Within MACE-MPA-0 (machine-learned potential), a nanosheet of CrOBr is found to have a lowest optical-branch frequency at the BZ center (negative for an imaginary mode) of 54.90 cm-1.
Ca3PSb (space group Pmm2) (-2.25% biaxial strain in the (010) plane) was studied in GGA-PBE, where its lowest optical-branch frequency at the BZ center (negative for an imaginary mode) equals 56.87 cm-1.
RuIrGeSi (space group P4mm) was studied in GGA-PBEsol, where its lowest optical-branch frequency at the BZ center (negative for an imaginary mode) equals 51.59 cm-1.
Within PET-MAD-S 1.6 (machine-learned potential), CuGaPCl (space group R3m) is found to have a lowest optical-branch frequency at the BZ center (negative for an imaginary mode) of 43.60 cm-1.
ScTaO4 (space group Cmmm) was studied in GGA-PBE, where its lowest optical-branch frequency at the BZ center (negative for an imaginary mode) equals -42.92 cm-1, its mean electronic dielectric constant ε_∞ equals 5.282 and its directionally averaged long-wavelength refractive index equals 2.298.
Ga2AsSb (space group P3m1) was studied in WC, where its lowest optical-branch frequency at the BZ center (negative for an imaginary mode) equals 42.18 cm-1.
Within PBE+D3(BJ), TiF2Br2 (space group Cmmm) is found to have a lowest optical-branch frequency at the BZ center (negative for an imaginary mode) of 47.09 cm-1.
Within GGA-PBEsol, NaCl-type LaAs (-0.5% uniaxial strain along [111]) is found to have a lowest optical-branch frequency at the BZ center (negative for an imaginary mode) of 129.1 cm-1.